Simulation summary

Crystal; Case; Theory; Remark; Length of the new Hf-O bond in the product [Å]
amorphous Ta2O5 with 4.7 OH per nm²; "reaction O-H* + O-HfCl3* → (O)2HfCl2* + HCl (later ligand exchange; following O-H* + HfCl4 → O-HfCl3* + HCl; the grafted Hf is bonded to two O and one OH of the surface), 1.27 nm² cell"; r²SCAN+rVV10; "may be largely strain; one patch of a glass that a learned potential made"; 1.95